First-principles data

lithium tantalum niobium oxide Li2TaNbO6 (R3), ordered R3 structure with 100% unlike-atom pairs by MACE-MPA-0+D3(BJ) (machine-learned potential) -> energy difference ΔE with respect to the R3 arrangement having 25% dissimilar-atom pairs -43.20 meV atom⁻¹
indium gallium aluminum sulfide In2GaAlS6 (R3), ordered R3 structure with 88% unlike-atom pairs by r²SCAN (remark: doubtful: it includes the strain energy of another functional's geometry) -> energy difference ΔE with respect to the R3 arrangement having 25% dissimilar-atom pairs 18.52 meV atom⁻¹
Mg2GeSiO6 (R3), ordered R3 structure with 12% unlike-atom pairs by PBEsol (remark: doubtful: it includes the strain energy of another functional's geometry) -> energy difference ΔE with respect to the R3 arrangement having 25% dissimilar-atom pairs 124.0 meV atom⁻¹
InGaAl2O6 (R3), R3 order with 62% unlike pairs by MS2 (remark: doubtful: it includes the strain energy of another functional's geometry) -> energy difference ΔE with respect to the R3 arrangement having 25% dissimilar-atom pairs 8.284 meV atom⁻¹